Calculated properties

amorphous InGaZnO4 of low density (5.53 g/cm³), Zn atom (neighbours O at 1.97, 2.00, 2.02, 2.08 and 2.27 Å; nearest metal Ga at 2.77 Å; 2.77 Å from the defect) at interstitial H (charge 0; as H on metal; nearest metals Zn at 1.8 Å, Zn at 1.8 Å, Zn at 2.8 Å, Ga at 3.1 Å and Ga at 3.1 Å); LAK on r2SCAN geometries (remark: a learned potential made the glass; the structure isn't a minimum in HSE06; this form is never the stable one in HSE06); net s spin on the atom (in its PAW sphere): -0.002 electrons; net p spin on the atom (in its PAW sphere): -0.002 electrons; net d spin on the atom (in its PAW sphere): 0.004 electrons